Computed values

formula & space group & case & theory & remark & result & measured \\
\hline
AlB2-type TaB$_2$ & P6/mmm, #191 & Al incorporated on the Ta sublattice, 5.56% Al doping & HSE06 & - & N(E) within ~0.4 eV of E$_F$ 0.271 states/eV per atom & - \\
Sc$_4$Mn$_4$SiGe$_3$ & Pm, #6 & - & HSE06 & not the ground state & total magnetic moment per atom 1.30 μB per atom & - \\
MoMn$_2$Co & Fm$\bar{3}$m, #225 & neutral Mo vacancy, supercell size: 32 atoms & PBEsol & doubtful & average outward breathing displacement of the defect's nearest neighbours -0.106 angstrom; largest displacement magnitude among host-lattice atoms 0.106 angstrom & - \\
BaSrAl4S8 & C222 & - & DD-r2SCANH & - & calculated band gap 5.57 eV & - \\
Ga$_5$AlP$_3$As$_3$ & P3m1, #156 & - & HSE06 & - & calculated widest band gap in the vicinity of the Fermi level 1.745 eV; calculated E$_{gap}$ (HOMO-LUMO) 1.745 eV & - \\
Ta$_3$NbNi$_{16}$Al$_4$ & P$\bar{4}$3m, #215 & - & HSE06 & doubtful: the cell and its end members may not have kept one structure & ΔE$_{mix}$ vs. F$\bar{4}$3m NbNi$_4$Al and F$\bar{4}$3m TaNi$_4$Al -0.426 meV/atom & - \\
Zn$_2$HfO$_4$ & Imma, #74 & neutral O vacancy (next to 2 Hf and 2 Zn), 28-atom simulation cell, with respect to the elemental phases & LDA & - & defect formation enthalpy ΔH$_f$ 6.14 eV & - \\
InAu$_2$Sb & Pmmn, #59 & Pb incorporated on the In sublattice, 12.5% Pb doping & PBEsol & - & N(E) within ~0.4 eV of E$_F$ 0.375 states/eV per atom & - \\
ErAu$_2$Sn & I4/mmm, #139 & - & r2SCAN & - & N(E) within ~0.4 eV of E$_F$ 0.881 states/eV per atom; spin polarisation in the vicinity of the Fermi level -64.62 %; highest spin magnetic moment among all atomic sites 2.783 Bohr magnetons & - \\
Zr$_5$TaSb$_2$ & C2/c, #15 & neutral Ta vacancy, 32-atom simulation cell, with respect to the elemental phases & PBEsol & - & defect formation enthalpy ΔH$_f$ 2.29 eV & - \\
MgLaCu$_2$Al & I$\bar{4}$m2, #119 & (100) slab, 4.1 Å thick & LDA & doubtful & N(E) within ~0.2 eV of E$_F$ 0.925 states/eV per atom & - \\
chalcopyrite CdSnAs$_2$ & I$\bar{4}$2d, #122 & Co incorporated on the Sn sublattice, 1/8 substitution & r2SCAN & - & M$_{tot}$ per cell 1 Bohr magnetons; highest spin magnetic moment among all atomic sites 1.555 Bohr magnetons & - \\
Sr3Pt7Zn2 & C2/m & neutral Zn interstitial, 48-atom cell, from the pure elements & HSE06 & doubtful: it includes the strain energy of another functional's geometry & defect formation enthalpy ΔH$_f$ 2.51 eV & - \\
ZrPtSi$_2$ & Cmcm, #63 & As incorporated on the Si sublattice (3-fold site), 1/36 substitution & HISS & - & N(E) within ~0.4 eV of E$_F$ 0.177 states/eV per atom & - \\
La$_8$SnBi$_3$Te$_4$ & R$\bar{3}$m, #166 & neutral La vacancy (next to 3 Bi and 3 Te), 32-atom simulation cell, with respect to the elemental phases & r2SCAN & - & defect formation enthalpy ΔH$_f$ 2.75 eV & - \\
Cs$_2$CuAuI$_6$ & I4/mmm, #139 & (100) slab, 12.1 Å thick & PBEsol & - & E$_{vac}$ − E$_{CBM}$ 5.08 eV & - \\
Pb$_8$S$_3$Se$_3$Te$_2$ & Pm, #6 & neutral Se vacancy (site 1 of 3), supercell size: 32 atoms & r2SCAN & - & M$_{tot}$ per cell 0.000 Bohr magnetons; highest spin magnetic moment among all atomic sites 0.000 Bohr magnetons & - \\
Mg$_4$Zn$_3$CdS$_8$ & P1, #1 & - & SG4 & doubtful: it includes the strain energy of another functional's geometry & ΔE$_{mix}$ vs. Cm MgCdS$_2$ and Cm MgZnS$_2$ 2.247 meV/atom & - \\
K$_2$LiGaF$_6$ & Fm$\bar{3}$m, #225 & Ge incorporated on the Ga sublattice, 1/4 substitution & PBEsol & - & M$_{tot}$ per cell 1 Bohr magnetons; highest spin magnetic moment among all atomic sites 0.290 Bohr magnetons & - \\
CsReCl$_6$ & R$\bar{3}$, #148 & - & r2SCAN & - & average volume per atom 28.7 Å3/atom & - \\
PoBiBr & P3m1, #156 & ultrathin sheet, 2 ML & MS2 & - & m$_e$* 0.21 m_e & - \\
MgIrCoAl & F$\bar{4}$3m, #216 & Rh incorporated on the Co sublattice, 1/8 substitution & r2SCAN & - & energy of substitution -1.47 eV & - \\
Ca$_2$Cu$_3$AlGe$_4$ & P$\bar{4}$m2, #115 & neutral N at an interstitial site, 30-atom simulation cell, with respect to the elemental phases & PET-OMat-S (machine-learned potential) & - & defect formation enthalpy ΔH$_f$ 0.93 eV & - \\
monoclinic InNbO$_4$ & - & Ni incorporated on the In sublattice, 1/4 substitution & PBEsol+DMFT & - & largest persistent d-electron local moment in the paramagnet 2.749 Bohr magnetons; largest instantaneous d-shell magnetic moment 2.791 Bohr magnetons & - \\
Au$_3$Ag$_2$In & Pmmn, #59 & (100) slab, 7.2 Å thick & HISS & doubtful: it includes the strain energy of another functional's geometry & surface energy 0.78 J m⁻² & - \\
Ni & - & - & LDA & - & total magnetic moment per atom 0.61 μB per atom & saturation moment per atom = 0.6 μB (bulk) \\
InGa5Al2N8 & P-4m2 & C substituting for N (next to 1 Al and 3 Ga), 1 in 16 & PBEsol & - & energy of substitution 3.86 eV & - \\
MgRh$_2$Si & Cmcm, #63 & (001) slab, 10.5 Å thick & HSE06 & doubtful: it includes the strain energy of another functional's geometry & surface energy 1.91 J m⁻² & - \\
Y$_5$RhAu$_4$ & P4/mmm, #123 & (110) slab, 5.0 Å thick & HSE06 & - & N(E) within ~0.2 eV of E$_F$ 0.709 states/eV per atom & - \\
Hf$_6$MnP$_2$ & P$\bar{6}$2m, #189 & - & LDA & - & calculated band gap 0.00 eV & - \\
TiPd2Sn & - & (100) film, about 8 Å thick ({110} on the underlying tetragonal axes), with Rh for the outermost Pd & PBEsol & - & workfunction 4.16 eV & - \\
MnScBiFeO6 & R3 & - & PBEsol & - & total magnetic moment per atom 0.70 μB per atom & - \\